Calculated properties

* Ga_i point defect near the interface of a-Al$_2$O$_3$ on a-InGa$_3$Zn$_2$O$_8$, 6.8 Å into the amorphous InGa3Zn2O8 from interface 1, bonded to 4 O at charge +3, bonded to 1 In + 3 O at charge +1: HSE (remark: one site in one model; a metastable level; includes a wider rearrangement of the stack; not converged with the cell's size; this method missed its lab check; includes rebonding) unrelaxed trap level (+2 → +1, initial-state geometry) above the valence band top of amorphous InGa$_3$Zn$_2$O$_8$ 2.99 eV, reorganisation energy released in charge state +1 after vertical charge transition from +2 1.37 eV, unrelaxed trap level (+1 → +2, initial-state geometry) above the valence band top of amorphous InGa$_3$Zn$_2$O$_8$ 0.60 eV, reorganisation energy released in charge state +2 after vertical charge transition from +1 1.01 eV, mass-weighted displacement ΔQ between charge states +2 and +1 34.3 amu^½ Å